First-principles data

compound & symmetry & system & functional & result \\
\hline
LiCuAs & F-43m & - & r2SCAN & magnetic moment per atom 0.00 μB per atom \\
LuNbO$_4$ & #13 & - & HSE06 & calculated energy gap 4.97 eV \\
Li$_2$Cu$_3$Al & #166 & - & linear response in PBEsol & electron-phonon coupling constant λ 0.29 \\
ZnMoN2 & P63mc & carriers: both & HSE06 & smallest HSE06 direct gap between the first and second conduction bands near the band edge 1.03 eV; HSE06 minimum same-k energy spacing from the lowest conduction band to the next near the conduction band minimum (up to 5 eV) 1.03 eV; minimum effective mass of holes over all directions at the HSE06 level 0.54 m0; HSE06 hole effective mass along the heaviest direction 0.62 m0; hole density-of-states effective mass (HSE06) 0.58 m0; assured DOS mass m$_d$* for holes from HSE06 0.58 m0 \\
Hg$_2$HfCl$_6$ & #12 & - & the Bethe-Salpeter equation (on r²SCAN's bands) & BSE binding energy of the lowest singlet exciton 0.473 eV; energy of the first bright exciton relative to the lowest singlet exciton 0.000 meV; energy of the first non-dark singlet exciton relative to the lowest singlet 0.000 meV; total oscillator strength of the first bright excitonic transition 1.83 per nm³; oscillator strength of the first bright exciton along its strongest polarization direction 5.5 per nm³ \\
RbWSbO$_6$ & #46 & - & r2SCAN & atomic volume 15.2 Å3/atom \\
NaLiS & #129 & temperature: 300, bands: hse06, carriers: holes, doping: 19 & strained cells' levels (r²SCAN, without spin-orbit coupling) & valence-band deformation potential 2.6 eV \\
YbCd2P2 & P-3m1 & - & r2SCAN & enthalpy of formation -0.72 eV per atom \\